DFT results

the reaction B2* → 2 B* on Mo(321) was studied in rev-vdW-DF2 (remark: this method missed its lab check), where its transition-state energy relative to the adsorbed reactant equals 1.08 eV.